Computed values

Calculations on Ti2NbAl2 [Pnma] with DFT (r2SCAN) yield an E_form of -0.38 eV/atom.
With r²SCAN+rVV10, we obtain for MgZnBeS3 [Pmn2_1] a mean atomic volume of 17.2 Å3/atom.
Calculations on BiGeNbSe6 [P-1] with r²SCAN+rVV10 yield a mean atomic volume of 26.6 Å3/atom.
Calculations on Ti2Mn3Ga [P6_3/mmc] with DFT (r2SCAN) yield a mean atomic volume of 14.6 Å3/atom.
With r²SCAN+U, we obtain for Y3TiO6 [Pm] an E_form of -3.74 eV/atom.
With DFT (r2SCAN), we obtain for CrPt3Si2 [P-62m] a mass density of 13.11 g/cm^3, an energy relative to competing phases of -14 meV/atom, a cohesive energy per atom of 5.62 eV/atom and a density of states at the Fermi level of 0.18 per eV per atom.
With a learned potential, on a structure that the potential relaxed and DFT didn't, we obtain for V2TcFe2AlB4 [Pmmm] a MLIP-relaxed volume (no DFT relaxation) of 9.71 Å3/atom, a MLIP formation energy (MLIP-relaxed structure, no DFT relaxation) of -0.374 eV/atom and a ΔE_MLIP vs. competing phases (MLIP-relaxed, not DFT-relaxed) of 175 meV/atom.
With r²SCAN+rVV10, we obtain for Bi2WTe5 [P3] a mass density of 7.96 g/cm^3, an energy relative to competing phases of 135 meV/atom, a cohesive energy per atom of 3.33 eV/atom and a density of states at the Fermi level of 0.34 per eV per atom.